| Compound | System | Functional | Remark | Result |
|---|---|---|---|---|
| H-covered Si(001)-2×1 | band of the twist of BH2 bonded to Ge and Si (mixed with the Ge-B stretch of BH2 bonded to Ge and Si; the higher in wavenumber of 2 such; one mode per cell) at the reacting site after the step BH3(g) + H* → BH2* + H2(g) (at a surface Ge atom next to Si), 2.4 nm² cell | r²SCAN+rVV10 | not checked against measurements; this method's intensities are noisy on Si and Ge, and weak ones by twofold or more; the product may have lower forms | IR intensity per cell with the field normal to the surface 0.4 km/mol |
| α-cristobalite SiO$_{2}$(101) surface with 4.9 single silanol groups per nm² | band of the rock of SiH2 bonded to I and O (mixed with the twist of SiH2 bonded to I and O; skeletal bend at SiH2 bonded to I and O; one mode per cell) at the reacting site before the step O-SiH2I* + H2O → O-SiH2(OH)* + HI (earlier: SiH2I2 binds at O-H and loses I as HI), A$_{cell}$ = 1.6 nm² | PBEsol | not checked against measurements; rough, from few k-points | sum of the two in-plane components of the infrared intensity per cell 19 km/mol |